Computed values

LAK on r2SCAN geometries predicts that an In atom (bonded to 5 O; to 6 O without the defect; 2.57 Å from the defect) at an O vacancy (charge 0; the missing O was bonded to 2 In, 1 Ga and 1 Zn; nearest metals Zn at 1.8 Å, Ga at 1.9 Å, In at 2.6 Å, In at 2.6 Å and Ga at 3.3 Å) in InGaZnO₄ in a low-density amorphous state at 4.75 g/cm³ (remark: such values missed their lab check, which had only other elements; a learned potential made the glass) has a quadrupole coupling C_Q of ¹¹⁵In of 246 MHz.
ωB97M(2) with measured sublimation enthalpies and rev-vdW-DF2's formation energy of the solid predicts that the reaction MoH2Cp2(g) + 2 SiCl4(g) + 4 H2(g) → MoSi2(s) + 2 CpH(g) + 8 HCl(g) (remark: the same calculation in ωB97M-V missed its lab check) has a reaction enthalpy at 298 K of 4.75 eV.
r2SCAN on r2SCAN+rVV10 geometries gives aluminum replacing hafnium paired with a vacancy of oxygen at the 180-degree domain wall on (010) in polar orthorhombic (Pca21) HfO₂ (same tetragonal distortion in both domains, no polar-layer offset, q = +1, complex at nonpolar parent coordinates (0, 0, 0) and (0.25, -0.25, -0.25), 3-coordinate O site, 53 Å² of DW per complex, DW motion without O leaving its cation tetrahedron) (remark: not checked against measurements) a barrier for the same area of wall without the defect of 0.282 eV.
PBEsol on r2SCAN+rVV10 geometries gives the W/o-Hf₀.₅Zr₀.₅O₂/W stack in short circuit ((001)-oriented Pca2_1 film, (110)-oriented metal) (8 cation planes thick, ordered alloy, bcc W strained to fit the film, abrupt single-domain model, polarization counted from cubic fluorite, with 1/2 H added for each outermost cation at its top interface, at the bottom electrode) (remark: the same calculation in r2SCAN+rVV10 missed its lab check; includes any change in the interface's bonding) a change in the electron barrier on polarization switching (pointing away from the electrode minus toward it) of -0.26 eV.
r2SCAN+rVV10 on rescaled rev-vdW-DF2 geometries gives Ta in place of one Al atom 4.3 Å below the Al/Rh-terminated RhAl(110) surface (remark: the same calculation in rev-vdW-DF2 missed its lab check on pure metals) a substitution energy (Ta taken from solid Ta, Al returned to solid Al) of 1.65 eV.
PBE0-D3(BJ)//ωB97X-D3(BJ) gives gaseous HfCl4(PH3) (name: tetrachloro(phosphine)hafnium) (remark: not checked against measurements) a vertical ionization energy of 10.17 eV, an adiabatic ionization energy of 9.51 eV, a vertical electron affinity of 0.62 eV, an adiabatic electron affinity of 1.09 eV and an anion vertical detachment energy of 1.87 eV.
PBEsol + spin-orbit coupling + Landauer transport predicts that the bcc Ta(110) / hcp Ru(0001) junction (the lowest in energy of 3 small samples, listed from the bottom up, matched at 9:11 surface cells, strained by up to 0.1%, each crystal's close-packed rows turned from the last one's by 5°, with about 25% of the atoms exchanged at random between the two interfacial planes) (remark: the same calculation in r2SCAN missed its lab check on sharp joins of pure metals; the mixing is imposed, and needn't be stable) has a specific resistance of 0.831 fΩ m², a mean electron reflection probability (incident from the lower Ta) of 59.7 %, a mean electron reflection probability (incident from the upper Ru) of 57.6 % and a Landauer conductance per area of 0.7053 ×10¹⁵ S/m².
scalar-relativistic r2SCAN predicts that a pair of neutral Na and Sc atoms in vacuum (energetically most favorable electronic state identified) has an energy of the next electron configuration found above the lowest (0.125 Å apart) of 0.13 eV, an energy of the next electron configuration found above the lowest (0.15 Å apart) of 0.22 eV, an energy of the next electron configuration found above the lowest (0.2 Å apart) of 0.12 eV, an energy of the next electron configuration found above the lowest (0.6 Å apart) of 0.18 eV, an energy of the next electron configuration found above the lowest (0.7 Å apart) of 0.26 eV and an energy of the next electron configuration found above the lowest (0.8 Å apart) of 0.43 eV.
RPBE//r2SCAN+rVV10 gives the reaction O-H* + WF6 → O-WF5* + HF on amorphous RuO₂ film on Ru(0001) bearing 3.8 OH/nm² (model of the native oxide on Ru) (supercell area of 1.57 nm²) (remark: r2SCAN+rVV10 missed its lab check on barriers; a lower path may exist; includes a rearrangement of the surface; its electronic state is in doubt; one patch of a glass that a learned potential made) an activation barrier (from the adsorbed state) of 0.51 eV.
RPBE//rev-vdW-DF2 gives the bond scission of adsorbed CCHCHCCCH₂CC that gives CCHCHCCCHCC* and H* on iridium (211) an activation barrier from the adsorbed reactant of 1.34 eV.
RPBE//rev-vdW-DF2 predicts that the reaction HI* → H* + I* on Co(0001) (remark: no saddle was found on the path; the top lies below the separated reactants or products) has an energy of the proposed path's top above the adsorbed reactant of -0.04 eV and an energy of the proposed path's top relative to the gas-phase reactant of 0.01 eV.
scalar-relativistic LDA gives a pair of neutral B and Na atoms in vacuum (CM-frame energies, classical scattering off the repulsive wall of the lowest electronic state found) (remark: not checked against measurements) a momentum-transfer cross section (at 100 eV) of 1.41 Å², a momentum-transfer cross section (at 300 eV) of 0.715 Å², a momentum-transfer cross section (at 1000 eV) of 0.271 Å² and a momentum-transfer cross section (at 3000 eV) of 0.0875 Å².